Computed values

Q: What does r2SCAN+U+rVV10 give for CrI2Cl (C2/m)?
A: The quadrupole coupling size (I) is 744 MHz, the highest NQR line (I) is 220 MHz, the field gradient Vzz (Cl) is -11.6 ×10²¹ V/m², the field gradient's asymmetry (Cl) is 0.47, the quadrupole coupling size (Cl) is 22.9 MHz and the highest NQR line (Cl) is 11.8 MHz.

Q: What does DFT (r2SCAN) give for La2IrInC (P4/mmm)?
A: The quadrupole coupling size (In) is 61.6 MHz, the highest NQR line (In) is 10.3 MHz, the field gradient Vzz (C) is -4.23 ×10²¹ V/m² and the field gradient's asymmetry (C) is 0.00.

Q: What does r2SCAN+rVV10 give for Au2CsKTe2 (P-3m1, no. 164)?
A: The quadrupole coupling size (K) is 0.423 MHz, the highest NQR line (K) is 0.211 MHz, the field gradient Vzz (Te) is -41.1 ×10²¹ V/m² and the field gradient's asymmetry (Te) is 0.00.

Task: estimate the DFT (r2SCAN) result for AlAu4Ba2Sn3 (P-4m2, no. 115).
Answer: quadrupole coupling size (Al) 4.48 MHz and highest NQR line (Al) 1.34 MHz

Q: What does DFT (r2SCAN) give for Au3MgZn (P21/m, no. 11)?
A: The quadrupole coupling size (Zn) is 3.28 MHz and the highest NQR line (Zn) is 0.968 MHz.

Q: What does DFT (r2SCAN) give for FeH6MnRb2 (P-3m1, no. 164)?
A: The quadrupole coupling size (Mn) is 107 MHz, the highest NQR line (Mn) is 32.2 MHz, the field gradient Vzz (Fe) is 1.05 ×10²¹ V/m², the field gradient's asymmetry (Fe) is 0.00, the field gradient Vzz (H) is 0.71 ×10²¹ V/m² and the field gradient's asymmetry (H) is 0.58.

Q: What does DFT (r2SCAN) give for Ag5Mg2Zn (Pbam, no. 55)?
A: The quadrupole coupling size (Zn) is 1.55 MHz and the highest NQR line (Zn) is 0.459 MHz.

Task: estimate the DFT (r2SCAN) result for BaGa6Ni (P4/mmm, no. 123).
Answer: quadrupole coupling size (Ni) 8.77 MHz and highest NQR line (Ni) 4.39 MHz

Q: What does DFT (r2SCAN) give for B2CaLaNi6Pd2 (P6/mmm, no. 191)?
A: The quadrupole coupling size (La) is 58.0 MHz, the highest NQR line (La) is 12.4 MHz, the field gradient Vzz (Ni) is -3.48 ×10²¹ V/m², the field gradient's asymmetry (Ni) is 0.67, the quadrupole coupling size (Ni) is 13.6 MHz and the highest NQR line (Ni) is 7.31 MHz.

Task: estimate the r2SCAN+rVV10 result for C16H17NO5S (P-1, no. 2).
Answer: quadrupole coupling size (S) 31.7 MHz and highest NQR line (S) 16.1 MHz

Task: estimate the DFT (r2SCAN) result for InIr2SnSr (P4/nmm, no. 129).
Answer: quadrupole coupling size (In) 28.9 MHz, highest NQR line (In) 4.81 MHz, field gradient Vzz (Sn) -8.20 ×10²¹ V/m² and field gradient's asymmetry (Sn) 0.00

Q: What does DFT (r2SCAN) give for BCaNi2Rh (P4/mmm, no. 123)?
A: The quadrupole coupling size (Ni) is 8.11 MHz, the highest NQR line (Ni) is 4.26 MHz, the field gradient Vzz (Rh) is -5.56 ×10²¹ V/m², the field gradient's asymmetry (Rh) is 0.00, the field gradient Vzz (B) is -0.14 ×10²¹ V/m² and the field gradient's asymmetry (B) is 0.00.

Task: estimate the DFT (r2SCAN) result for Ca2CuNiP2 (P-6m2, no. 187).
Answer: quadrupole coupling size (Cu) 53.3 MHz and highest NQR line (Cu) 26.7 MHz

Task: estimate the r2SCAN+U result for IrNiO6Pt (P-31c, no. 163).
Answer: quadrupole coupling size (O) 6.03 MHz and highest NQR line (O) 1.76 MHz

Q: What does r2SCAN+U+rVV10 give for Br9Cr2Cs3Na (P-3m1, no. 164)?
A: The quadrupole coupling size (Cr) is 19.5 MHz and the highest NQR line (Cr) is 9.76 MHz.

Q: What does DFT (r2SCAN) give for BaGa4Ge3 (P4/mmm, no. 123)?
A: The quadrupole coupling size (Ga) is 27.4 MHz and the highest NQR line (Ga) is 13.9 MHz.

Q: What does DFT (r2SCAN) give for IrPtTiZn (I-4m2, no. 119)?
A: The quadrupole coupling size (Zn) is 1.98 MHz and the highest NQR line (Zn) is 0.594 MHz.

Q: What does DFT (r2SCAN) give for CuGa2Pd6 (P42/mnm, no. 136)?
A: The quadrupole coupling size (Ga) is 6.84 MHz and the highest NQR line (Ga) is 3.46 MHz.

Task: estimate the DFT (r2SCAN) result for B4Mn2V (Immm, no. 71).
Answer: quadrupole coupling size (Mn) 7.42 MHz and highest NQR line (Mn) 2.11 MHz

Task: estimate the r2SCAN+rVV10 result for BaPdSnBi (Cmcm).
Answer: quadrupole coupling size (Bi) 743 MHz and highest NQR line (Bi) 123 MHz

Q: What does DFT (r2SCAN) give for CrMn2Ru (P4/mmm, no. 123)?
A: The quadrupole coupling size (Mn) is 30.9 MHz, the highest NQR line (Mn) is 8.58 MHz, the field gradient Vzz (Ru) is -0.46 ×10²¹ V/m², the field gradient's asymmetry (Ru) is 0.00, the quadrupole coupling size (Ru) is 5.06 MHz and the highest NQR line (Ru) is 1.52 MHz.

Task: estimate the DFT (r2SCAN) result for MgNiAl (Imma).
Answer: quadrupole coupling size (Ni) 14.3 MHz, highest NQR line (Ni) 7.23 MHz, field gradient Vzz (Al) -2.71 ×10²¹ V/m², field gradient's asymmetry (Al) 0.43, quadrupole coupling size (Al) 9.62 MHz and highest NQR line (Al) 2.79 MHz

Task: estimate the DFT (r2SCAN) result for AlGaMg4Pt2 (P-6m2, no. 187).
Answer: quadrupole coupling size (Al) 19.0 MHz and highest NQR line (Al) 5.70 MHz

Q: What does DFT (r2SCAN) give for AuTaTi2 (P4/mmm, no. 123)?
A: The quadrupole coupling size (Ta) is 2071 MHz and the highest NQR line (Ta) is 444 MHz.